Simulation summary

2H-MoS$_2$, chromium replacing molybdenum (CrMo)
functional: DD-RSH-CAM
remark: this method missed its lab check on levels
zero-phonon transition energy for hole capture by the q = -1 defect: 0.77 eV
reorganization energy for hole capture by the q = -1 defect: 0.12 eV
mean phonon energy ħω for hole capture at q = -1: 27 meV
lower-bound Huang-Rhys factor for capture of a hole by the defect with charge -1: 4.4
classical barrier for nonradiative hole capture in charge state -1: 0.91 eV
peak photon energy emitted if hole capture by the -1 charge state is radiative: 0.65 eV

C$_6$H$_7$N$_3$O$_2$²⁻ anion in an aqueous medium, singlet; ligand, in any protonation state: L-histidinate
functional: B3LYP-D4/C-PCM with 12 explicit outer waters
average number of hydrogen bonds donated to outer-sphere water molecules: 0.0
mean number of H-bonds accepted by the solute from the outer waters: 9.3

gas-phase dissociative ionization e⁻ + OiPr → MeCHO⁺ + CH3 + 2 e⁻, parent molecule: isopropoxyl radical
functional: CCSD(T)//ωB97X-D3(BJ)
remark: not checked against measurements
thermochemical onset at 0 K: 10.40 eV

bare Mo(110) surface, full inhibitor layer of HCOOH (bound by HCOOH → CHO2* + ½ H2), supercell area 1.54 nm², surface density 7.2 molecules per nm²
functional: rev-vdW-DF2//r²SCAN+rVV10
remark: r2SCAN+rVV10 missed its lab check on layers' densities and losses; the full layer is bonded otherwise than a lone molecule
mean energy of reaction per molecule: -2.05 eV
reaction energy of putting back the most weakly held molecule: -2.00 eV

step SiF* + H* → HF* + Si* on the (211) facet of Ir
functional: harmonic transition-state theory on rev-vdW-DF2
remark: this method missed its lab check on barriers
log10 of the site-normalized forward rate constant in s⁻¹ at unit coverages, 200 °C: -9.9
log10 of the site-normalized forward rate constant in s⁻¹ at unit coverages, 300 °C: -5.8
log10 of the site-normalized forward rate constant in s⁻¹ at unit coverages, 400 °C: -2.9
base-10 logarithm of the per-site reverse rate constant in s⁻¹ at 300 °C and unit coverages: 11.2

Ge-I, interstitial oxygen (O$_{\mathrm{i}}$), defect charge 0, lattice constants taken from experiment
functional: DFT (r2SCAN)
mean QTAIM charge q(Ge) of 2 atoms 1.8 Å from the centre of the defect: 0.57 e
mean QTAIM charge q(Ge) of 2 atoms 2.9 Å from the centre of the defect: 0.02 e
mean QTAIM charge q(Ge) of 2 atoms 3.3 Å from the centre of the defect: -0.02 e
mean QTAIM charge q(Ge) of 2 atoms 3.5 Å from the centre of the defect: 0.03 e
mean QTAIM charge q(Ge) of 2 atoms 3.6 Å from the centre of the defect: -0.03 e
mean QTAIM charge q(Ge) of 4 atoms 3.9 Å from the centre of the defect: 0.01 e

PCl3 adsorbed on bare Cu(111), coverage 1.14 per nm², intact
functional: rev-vdW-DF2
remark: the same calculation in r2SCAN+rVV10 missed its lab check; at best metastable, as a reacted form is lower in r2SCAN+rVV10
electronic adsorption energy ΔE$_{ads}$, exothermic negative: -0.89 eV

otherwise H-terminated Si(001)-2×1, band of the bend of GeH bonded to Ge and two Si (2 modes per cell) at the reacting site after the step AsH3(g) → AsH2* + H* (at the two atoms of one dimer (bare Ge and bare Ge)), 2.4 nm² surface cell
functional: rev-vdW-DF2
remark: the product may have lower forms
harmonic freq. (intensity-weighted avg.): 537 1/cm

In-Ga-Zn oxide (amorphous, 5:1:6 metal atomic ratio), In atom (bonded to 5 O at 2.03 to 2.21 Å), defect-free quenched configuration #4
functional: DFT (r2SCAN)
remark: such values missed their lab check, which had only other elements; a learned potential made the glass
¹¹⁵In quadrupole coupling C_Q (eQV_zz/h): 382 MHz
electric field gradient asymmetry parameter: 0.46

rearranged fluorinated monoclinic ZrO$_2$(-111) with surface F, after 2-for-1 replacement of oxygen by fluorine (2.3 O replaced per nm²), removal of one surface atom as ZrF4(g), 1.33 nm² supercell
functional: r²SCAN+rVV10
remark: not checked against measurements; a rebuilt layer, which a real surface needn't reach; an upper bound
E$_{rem}$, lowest value among the sites found, any ligands sourced from the surface: 2.73 eV

H$_2$O$_2$ on clean β-Ga$_2$O$_3$(010), coverage 0.73 per nm², reacted: split into O2 (on Ga) and 2 × H (on O), 2 O-H bonds opened
functional: rev-vdW-DF2//r²SCAN+rVV10
remark: the surface is metastable, as it has a lower form; other products may be lower
ΔE$_{ads}$, reactive, from the gas phase (exothermic < 0): -3.06 eV

Sr/Ti co-substituted GaN in the layered hexagonal phase, kept flat, with cation-site fractions of 12.5% and 12.5%, respectively, zero stress, one Ga$_{36}$Sr$_6$Ti$_6$N$_{48}$ special quasirandom structure (SQS)
functional: HSE06 on r²SCAN+rVV10 geometries
remark: not checked against measurements
total energy relative to the wurtzite structure: 359.5 meV per formula unit

[Ga(C$_2$H$_3$N$_3$)(H$_2$O)$_5$]3+ (solvent: water), octahedral, singlet, ligand bound by 1 ring N, protonated at ring N; ligand, in any protonation state: 1,2,4-triazole
functional: B3LYP-D4/C-PCM with 12 explicit outer waters
mean length of the bonds between Ga and the ligand's endocyclic N: 2.033 angstrom
average gallium–water bond length: 2.009 angstrom
number of solute–H···OH₂ hydrogen bonds to the outer waters: 11
n$_{HB}$ accepted from outer-shell waters: 1

W-site Cr paired with a neighbouring S vacancy in free-standing ML 2H-WS$_2$
functional: r²SCAN+rVV10
remark: such values missed their lab check
(-1/-2) defect level above the top of the valence band: 2.70 eV
(-1/-2) defect level below the bottom of the conduction band: -0.72 eV
Fermi-level position of the -1/-2 charge-state transition, with the vacuum level as zero: -3.26 eV

a-HfO$_2$ with an OH site density of 6.7 sites/nm², reaction O-H* + HfCp2Me2 → O-Hf(C5H5)Me2* + CpH (HfCp2Me2 = bis(cyclopentadienyl)dimethylhafnium) at a full inhibitor layer of aniline (bound by aniline + OH* → C6H6N* + H2O; 4.2 per nm²), in-plane cell area 1.19 nm², pressure of the gas 10 Pa
functional: transition-state theory on optB88-vdW//r²SCAN+rVV10
remark: not checked against measurements; from a constrained structure, not a true saddle; one patch of a glass that a learned potential made; the final products' energy is unknown; with estimated vibrations
log10 of the net turnover frequency in s⁻¹ at 150 °C, neglecting competing reactions: -63.7
log10 of the net turnover frequency in s⁻¹ at 250 °C, neglecting competing reactions: -52.0
log10 of the net turnover frequency in s⁻¹ at 350 °C, neglecting competing reactions: -44.1

dissociation of an adsorbed C6 chain into CCCCC* and C* on the Ru(0001) surface, chain-C6: a chain of bare carbon atoms
functional: harmonic transition-state theory on RPBE//rev-vdW-DF2
lg(k$_{fwd}$/s⁻¹) at 200 °C: 1.5
lg(k$_{fwd}$/s⁻¹) at 300 °C: 3.4
lg(k$_{fwd}$/s⁻¹) at 400 °C: 4.7
base-10 logarithm of the per-site reverse rate constant in s⁻¹ at 300 °C and unit coverages: -0.8

o-Hf$_{0.5}$Zr$_{0.5}$O$_2$ (Pca2₁, polar), (101)-oriented film at +1% biaxial strain, single Hf$_{16}$Zr$_{16}$O$_{64}$ special quasirandom structure
functional: r²SCAN+rVV10
remark: not checked against measurements
unit-cell dimension a: 5.253 angstrom
b lattice parameter: 5.090 angstrom
unit-cell dimension along the c axis: 5.067 angstrom

amorphous Al$_2$O$_3$ with a surface fluorine density of 7.2 nm⁻², surface F atom (bonded to Al; 0.5 Å below the surface's top heavy atom; one of 2 alike)
functional: HSE06 ΔSCF on r²SCAN+rVV10 geometries
remark: its lab check passed, but had no case like this; one small patch, and a learned potential made the glass; the surface is metastable, as it has a lower form
F 1s core-electron binding energy (CEBE) relative to vacuum after calibration to a single measured line: 690.48 eV

monoclinic As2Se3 (P21/c), O on Se's site, on the 4e site with 2 As neighbours at a mean 2.41 Å, with the pure elements as reservoirs
functional: r²SCAN+rVV10 with HSE06 band edges
remark: a lower state may be missing; not checked against measurements
defect formation energy E^f for a mid-gap Fermi level: -1.50 eV
thermodynamically stable charge state at E$_F$ = E$_{VBM}$ + E$_g$/2: 0.00 e

wurtzite GaN, vacancy–hydrogen defect pair (V$_{\mathrm{N}}$–H$_{\mathrm{i}}$), charge +1, spin 1/2, about Cs symmetry, nucleus: Ga with 4 N at 1.94 to 1.95 Å, 3.12 Å from the atom with the most spin, mean of 2 alike
functional: PBEsol on HSE06 geometries
remark: this charge is never the stable one
spin density integrated over the atom's Voronoi cell: 0.008 electrons

reaction TaCp(CO)4(g) + 3 AlH3(N(CH3)3)(g) → Al3Ta(s) + CpH(g) + 3 N(CH3)3(g) + 4 CO(g) + 4 H2(g)
functional: optB88-vdW//rev-vdW-DF2
remark: this method missed its lab check, putting depositions too far uphill
reaction energy from total electronic energies: 3.39 eV
ΔG at 200 °C with each gas at 1 bar: -1.90 eV
ΔG at 300 °C with each gas at 1 bar: -2.92 eV
ΔG at 400 °C with each gas at 1 bar: -3.95 eV

(110) slab in vacuum with 10 cation layers cleaved from bulk rock-salt MgO (space group Fm-3m), 2×2 supercell, 5 H$_2$O adsorbed on each surface per 50 Å² cell
functional: r²SCAN+rVV10
remark: not checked against measurements
layer-averaged bond length for cation layer 1 (layer 1 outermost, both faces averaged): 2.063 angstrom
layer-averaged bond length for cation layer 2 (layer 1 outermost, both faces averaged): 2.066 angstrom
layer-averaged bond length for cation layer 3 (layer 1 outermost, both faces averaged): 2.092 angstrom
layer-averaged bond length for cation layer 4 (layer 1 outermost, both faces averaged): 2.094 angstrom
layer-averaged bond length for cation layer 5 (layer 1 outermost, both faces averaged): 2.094 angstrom

adsorbate-free AlN(10-10), etch step CHF3(g) → CF2 (near the surface, with no covalent bond to it) + F (on 1 Al) + H (on 1 N) (CHF3 breaking its C-F bond), cell area 0.93 nm²
functional: HSE06-D3(BJ)//r²SCAN+rVV10
remark: not checked against measurements
reactant adsorption energy (negative if bound): -0.68 eV
E$_{rxn}$ (product minus isolated reactants): -1.18 eV

bare W(110) surface, tetraisopropoxohafnium adsorbed on a full inhibitor layer of aniline (bound by aniline → C6H6N* + ½ H2; 2.0 per nm²), surface cell area 1.48 nm²
functional: transition-state theory on rev-vdW-DF2//r²SCAN+rVV10
remark: not checked against measurements; with estimated vibrations
E$_a$(molecular desorption, 250 °C) in the Arrhenius rate law: 1.70 eV
log10 of the rate constant for non-dissociative desorption in s⁻¹ at 150 °C: 3.1
log10 of the rate constant for non-dissociative desorption in s⁻¹ at 250 °C: 7.0
log10 of the rate constant for non-dissociative desorption in s⁻¹ at 350 °C: 9.6

peroxide-type STH defect (q = +2) in a-InGaZnO (In/Ga/Zn = 3/1/2), residing within a few Å of oxygen at the upper edge of the valence band, initially bound to zinc at 1.86, 1.92 and 1.96 Å, E$_F$ at the bottom of the conduction band, relative to the film without defects
functional: hybrid DFT (HSE06)
remark: a learned potential made the glass; not checked against measurements, and a related check on crystals missed; one site in one model
defect formation energy E^f[X^q] for q = +2: 2.52 eV

an O vacancy holding two H in amorphous In-Ga-Zn oxide (In:Ga:Zn = 1:3:6)
functional: hybrid DFT (HSE06)
remark: a learned potential made the glass; not checked against measurements
spread (1σ) over sites in the reaction energy per H of H$_2$ gas filling the vacancy, with charge 0 empty and 0 filled and the Fermi energy at the CBM: 0.24 eV
spread (1σ) over sites in the reaction energy per H of H$_2$ gas filling the vacancy, with charge +2 empty and 0 filled and the Fermi energy at the CBM: 0.28 eV

zinc-blende BP, interstitial chromium (Cr$_{\mathrm{i}}$)
functional: DD-RSH-CAM
closest chromium–boron distance, charge state +2: 2.08 angstrom
closest chromium–boron distance, charge state +1: 2.08 angstrom
closest chromium–boron distance, charge state 0: 2.00 angstrom
closest chromium–boron distance, charge state -1: 2.03 angstrom

reaction Ni(dmap)* → Ni(CH3N(CH2)CH2CH(CH3)O)* + H* on Ni-terminated δ-Ni2Si(100) (axes b < a < c), dmap: 1-dimethylamino-2-propoxide
functional: harmonic transition-state theory on optB88-vdW//rev-vdW-DF2
remark: the same calculation in rev-vdW-DF2 missed its lab check on barriers; the barrier may be too low, as DFT didn't follow the whole path
lg(k$_{fwd}$/s⁻¹) at 200 °C: 0.8
lg(k$_{fwd}$/s⁻¹) at 300 °C: 3.0
lg(k$_{fwd}$/s⁻¹) at 400 °C: 4.6
base-10 logarithm of the per-site reverse rate constant in s⁻¹ at 300 °C and unit coverages: 7.8

structurally amorphous Ir$_{65}$O$_{35}$, structure obtained by quenching the liquid
functional: LDA on PBEsol geometries
remark: its elements have begun to separate, so it may depend on the cell's size; a learned potential made the glass
density of states at the Fermi energy N(E$_F$): 0.84 states/(eV atom)

amorphous InGaZnO4 with 6.9 OH per nm², Cl atom (bonded to In; accepting an H bond from O; one of 2 alike) of intact adsorbed InCl3, coverage 0.86 per nm²
functional: r²SCAN ΔSCF on r²SCAN+rVV10 geometries
remark: its lab check passed, but had no case like this; one small patch, and a learned potential made the glass; the surface is metastable, as it has a lower form; partly dissociated, with a bond stretched by over 18%; a bond of the surface opens
Cl 2p3/2 core-level binding energy (CLBE, from the surface's pre-adsorption vacuum level, aligned to one measured peak): 203.61 eV

the gas-phase reaction Mo(N(CH3)2)4 → MoH(N(CH3)2)3 + CH3NCH2
functional: rev-vdW-DF2//PBE0-D3(BJ)
remark: the same calculation in ωB97M-V missed its lab check on main-group barriers; the saddle lies below the separated products; the products need a change of spin
activation enthalpy of an individual reaction step at 298 K: 81.0 kJ mol⁻¹

β-Si$_3$N$_4$(0001) surface terminated with 6.0 NH$_2$ and 6.0 NH per nm², band of the antisymmetric C-H stretch of CH3 bonded to C (2 modes per cell) at the reacting site after the step N-H* + Si(nPr)Cl3 → N-Si(nPr)Cl2* + HCl, 1.5 nm² surface cell
functional: rev-vdW-DF2
remark: such values missed their lab check in r2SCAN+rVV10; the product may have lower forms
harmonic freq. (intensity-weighted avg.): 2996 1/cm